Computed values

G₀W₀@r2SCAN + r2SCAN relaxation energies predicts that Ga replacing Ta (Ga_{Ta}) in ferroelectric lithium tantalate (remark: the carriers may be the host's own; a charge may not be stable; the host's gap is unsure; the carriers probably lie mostly on the host's atoms; a doubtful quasiparticle; not converged with the cell's size; not checked against measurements) has a transition level above valence band (+4/+3) of 0.25 eV. HSE06 gives a H interstitial (H_{i}) in stibnite antimony sulfide (remark: a lower state may be missing) a transition level above valence band (+1/-1) of 1.32 eV and a transition level below conduction band (+1/-1) of 0.52 eV. HSE06 predicts that the O–vacancy complex (O_{C}–Va_{C}) in 4H-silicon carbide (first defect on the hexagonal (h) and second on the cubic (k) C site, net magnetic moment 1 μB when the charge is +3 and 0 μB when it is +2) (remark: one charge is never the lowest (negative U); the pair isn't bound at some charges) has a transition level above valence band (+3/+2) of 0.27 eV and a transition level below conduction band (+3/+2) of 2.87 eV. HSE06 gives the Ga–Nb complex (Ga_{Zr}–Nb_{Zr}) in monoclinic zirconium dioxide (space group P21/c) (charge-state-specific ground-state geometry) (remark: its two charges lie on unlike sites or axes; not checked against measurements) a transition level above valence band (0/-1) of 4.13 eV, a pressure coefficient of the transition level's height above the valence band (0/-1) of 12 meV/GPa and a pressure coefficient of the transition level's depth below the conduction band (0/-1) of -16 meV/GPa. HSE06 predicts that the Hf–Cu complex (Hf_{Si}–Cu_{i}) in low quartz (silicon dioxide) (charge-state-specific ground-state geometry) (remark: not checked against measurements) has a transition level above valence band (+2/+1) of 1.41 eV, a pressure coefficient of the transition level's height above the valence band (+2/+1) of 82 meV/GPa and a pressure coefficient of the transition level's depth below the conduction band (+2/+1) of 23 meV/GPa. HSE06 gives Na replacing Ga (Na_{Ga}) in β-gallium(III) oxide (space group C2/m) (4i Wyckoff site, 6 O neighbours, mean distance 1.99 Å) (remark: the host's gap may be too narrow) a transition level above valence band (+1/0) of 0.66 eV, a transition level below conduction band (+1/0) of 3.55 eV, a transition level above valence band (0/-1) of 1.16 eV and a transition level below conduction band (0/-1) of 3.04 eV. r2SCAN gives the Ga–Zn complex (Ga_{Zn}–Zn_{Ga}) in InGaZnO4 (IGZO) (space group P2/m) (cation-ordered structure, total magnetic moment 1 μB for q = +1 and 0 μB for q = 0, metastable configuration at q = 0) (remark: one charge would lose its carrier to a band; this method missed its lab check) a transition level above valence band (+1/0) of -0.07 eV and a transition level below conduction band (+1/0) of 1.87 eV. r2SCAN+rVV10+SOC gives Si on Se's site in free-standing monolayer GaSe (remark: such values missed their lab check) a transition level above valence band (+2/+1) of -0.98 eV, a transition level below conduction band (+2/+1) of 3.55 eV, a transition level relative to the vacuum level (+2/+1) of -7.04 eV, a transition level above valence band (+1/0) of -0.12 eV, a transition level below conduction band (+1/0) of 2.69 eV and a transition level relative to the vacuum level (+1/0) of -6.18 eV. HISS predicts that Cr replacing Al (Cr_{Al}) in 2H-aluminum nitride (total magnetic moment 1 μB for q = +2 and 2 μB for q = +1) (remark: this method missed its lab check) has a transition level above valence band (+2/+1) of 0.17 eV and a transition level below conduction band (+2/+1) of 6.45 eV. r2SCAN predicts that Ti on Hf's site in HfSiO4 (space group I41/amd) (net spin 1 μB at charge -1 and 2 μB at charge -2) (remark: this method missed its lab check) has a transition level above valence band (-1/-2) of 5.58 eV and a transition level below conduction band (-1/-2) of 0.41 eV. HSE06 on r2SCAN geometries predicts that an Co atom inserted into amorphous Ga2O3 (averaged over cells with only the lowest-energy site of each counted) (remark: not checked against measurements; a learned potential made the glass; this method may prefer other sites) has a transition level above valence band (+3/+2) of 1.14 eV. DD-PBE0 on r2SCAN geometries predicts that an extra Rh atom in organosilicate glass (SiCOH) with CH2 as a quarter of its bridges (mean over cells' lowest sites) (remark: not checked against measurements; the glass is a bond-switching model) has a transition level above valence band (0/-1) of 5.80 eV. DD-RSH-CAM predicts that Fe on Zn's site in MgZn3Se4 (space group P-43m) (an ordered alloy) (remark: less sure for a partly filled d or f shell; this method missed its lab check) has a transition level above valence band (+1/0) of 0.75 eV and a transition level below conduction band (+1/0) of 2.62 eV. DD-RSH-CAM gives a Fe interstitial (Fe_{i}) in 2H-molybdenum ditelluride (space group P63/mmc) (remark: a lower state may be missing; less sure for a partly filled d or f shell; this method missed its lab check) a transition level above valence band (+2/0) of 0.79 eV, a transition level below conduction band (+2/0) of 0.35 eV, a transition level above valence band (0/-1) of 0.83 eV and a transition level below conduction band (0/-1) of 0.31 eV. r2SCAN+rVV10+SOC predicts that In_S in free-standing monolayer 1T-SnS2 (remark: the same atoms are lower as another defect; such values missed their lab check) has a transition level above valence band (+1/0) of 1.38 eV, a transition level below conduction band (+1/0) of 0.57 eV, a transition level relative to the vacuum level (+1/0) of -5.73 eV, a transition level above valence band (0/-1) of 1.87 eV, a transition level below conduction band (0/-1) of 0.09 eV and a transition level relative to the vacuum level (0/-1) of -5.24 eV. r2SCAN+rVV10+SOC predicts that Co on W's site beside O on Se's site in free-standing monolayer 2H-WSe2 (remark: such values missed their lab check) has a transition level above valence band (+1/0) of -0.05 eV, a transition level below conduction band (+1/0) of 1.46 eV, a transition level relative to the vacuum level (+1/0) of -5.13 eV, a transition level above valence band (0/-1) of 0.93 eV, a transition level below conduction band (0/-1) of 0.48 eV and a transition level relative to the vacuum level (0/-1) of -4.16 eV. DD-RSH-CAM predicts that Pt replacing Ti (Pt_{Ti}) in rhombohedral BTO (remark: spin-orbit coupling matters here, and is left out; less sure for a partly filled d or f shell; a charge may not be stable) has a transition level above valence band (+2/+1) of 1.07 eV, a transition level below conduction band (+2/+1) of 4.12 eV, a transition level above valence band (+1/0) of 1.26 eV and a transition level below conduction band (+1/0) of 3.93 eV. DD-PBE0 on r2SCAN geometries gives an Ag atom inserted into amorphous La2Si2O7 (averaged over cells with only the lowest-energy site of each counted) (remark: not checked against measurements; a learned potential made the glass) a transition level above valence band (+2/+1) of 1.68 eV and a transition level above valence band (+1/-1) of 4.94 eV. r2SCAN with HSE06 band edges predicts that Au replacing Ga (Au_{Ga}) in ordered Ga0.75Al0.25P (space group P-43m) (ordered phase of the alloy) (remark: spin-orbit coupling matters here, and is left out; less sure for a partly filled d or f shell) has a transition level above valence band (+1/0) of 0.16 eV, a transition level below conduction band (+1/0) of 2.12 eV, a transition level above valence band (0/-1) of 0.76 eV, a transition level below conduction band (0/-1) of 1.52 eV, a transition level above valence band (-1/-2) of 1.27 eV and a transition level below conduction band (-1/-2) of 1.02 eV. HSE06 predicts that a C interstitial (C_{i}) in ordered Ga0.25Al0.75P (space group P-43m) (ordered phase of the alloy) (remark: a lower state may be missing; a charge may not be stable; this method missed its lab check) has a transition level above valence band (+2/+1) of 0.19 eV, a transition level below conduction band (+2/+1) of 2.11 eV, a transition level above valence band (-1/-2) of 2.03 eV and a transition level below conduction band (-1/-2) of 0.28 eV. HISS predicts that Ta replacing Ti (Ta_{Ti}) in rutile titania (total magnetic moment 0 μB for q = +1 and 1 μB for q = 0) (remark: depends on the cell's size; this method missed its lab check) has a transition level above valence band (+1/0) of 3.41 eV and a transition level below conduction band (+1/0) of 0.74 eV. DD-RSH-CAM predicts that Hf replacing Mg (Hf_{Mg}) in ordered Mg0.75Cd0.25Te (space group P-43m) (ordered phase of the alloy) (remark: spin-orbit coupling matters here, and is left out; less sure for a partly filled d or f shell) has a transition level above valence band (+2/+1) of 1.66 eV, a transition level below conduction band (+2/+1) of 1.70 eV, a transition level above valence band (+1/0) of 2.56 eV, a transition level below conduction band (+1/0) of 0.79 eV, a transition level above valence band (0/-1) of 3.07 eV and a transition level below conduction band (0/-1) of 0.29 eV. DD-RSH-CAM gives a B interstitial (B_{i}) in monoclinic hafnia (remark: a lower state may be missing; this method missed its lab check) a transition level above valence band (-1/-3) of 5.68 eV and a transition level below conduction band (-1/-3) of 1.16 eV. DD-PBE0 on r2SCAN geometries gives an interstitial Co atom in Si-rich hydrogenated amorphous silicon nitride (a-SiN:H) containing 13 at.% H (averaged over cells with only the lowest-energy site of each counted) (remark: not checked against measurements; the glass is a bond-switching model; this method may prefer other sites) a transition level above valence band (+1/0) of 1.83 eV and a transition level above valence band (0/-1) of 1.96 eV. DD-r2SCAN gives the Cu–N complex (Cu_{Ga}–N_{As}) in cubic gallium(III) arsenide (charge-state-specific ground-state geometry) a transition level above valence band (-1/-2) of 0.53 eV, a pressure coefficient of the transition level's height above the valence band (-1/-2) of 5 meV/GPa and a pressure coefficient of the transition level's depth below the conduction band (-1/-2) of 109 meV/GPa. HSE06 gives Ru on Al's site in MgAl2O4 spinel (space group Fd-3m) (remark: less sure for a partly filled d or f shell; the host's gap may be too narrow) a transition level above valence band (+2/+1) of 1.20 eV, a transition level below conduction band (+2/+1) of 5.98 eV, a transition level above valence band (+1/0) of 2.78 eV, a transition level below conduction band (+1/0) of 4.40 eV, a transition level above valence band (0/-1) of 4.42 eV and a transition level below conduction band (0/-1) of 2.76 eV. HISS predicts that the vacancy–H complex (Va_{Ge}–H_{i}) in zinc-blende Si0.5Ge0.5 (ordered alloy, total magnetic moment 0 μB for q = -1 and 1 μB for q = -2) (remark: the same atoms are lower as another defect; the spin is unsure; this method missed its lab check) has a transition level above valence band (-1/-2) of 1.11 eV and a transition level below conduction band (-1/-2) of 0.24 eV. r2SCAN predicts that Ge on Ga's site next to Li on Ga's site in wurtzite GaN (space group P63mc) (net spin 1 μB at charge 0 and 0 μB at charge -1) (remark: this method missed its lab check) has a transition level above valence band (0/-1) of 0.35 eV and a transition level below conduction band (0/-1) of 2.02 eV. HSE06 predicts that Zr_Pt in free-standing monolayer 1T-PtSe2 (remark: such values missed their lab check) has a transition level above valence band (+1/0) of -0.12 eV, a transition level below conduction band (+1/0) of 2.10 eV, a transition level relative to the vacuum level (+1/0) of -6.25 eV, a transition level above valence band (0/-1) of 2.09 eV, a transition level below conduction band (0/-1) of -0.11 eV and a transition level relative to the vacuum level (0/-1) of -4.04 eV. r2SCAN+rVV10 on r2SCAN geometries predicts that amorphous SiOₓ (x = 1.75) containing one interstitial Ni atom (averaged over cells with only the lowest-energy site of each counted) (remark: not checked against measurements; the glass is a bond-switching model) has a transition level above valence band (+2/+1) of 0.05 eV, a transition level above valence band (+1/0) of 1.55 eV and a transition level above valence band (0/-1) of 3.71 eV. HSE06 gives Si replacing P (Si_{P}) in zinc-blende gallium(III) phosphide (total magnetic moment 1 μB for q = 0 and 0 μB for q = -1) a transition level above valence band (0/-1) of 0.19 eV and a transition level below conduction band (0/-1) of 2.06 eV. Measurements on GaP (F-43m) find a defect level above the valence band of 204 meV (for Si, acceptor, P site, ground state). Measurements on GaP (zincblende, F-43m) find a defect level above the valence band of 0.21 eV (for Si, shallow acceptor, P site). DD-PBE0 on r2SCAN geometries predicts that a single Ag impurity in hydrogenated a-SiC with 42% H (averaged over cells with only the lowest-energy site of each counted) (remark: not checked against measurements; the glass is a bond-switching model) has a transition level above valence band (+1/0) of 2.02 eV and a transition level above valence band (0/-1) of 2.18 eV.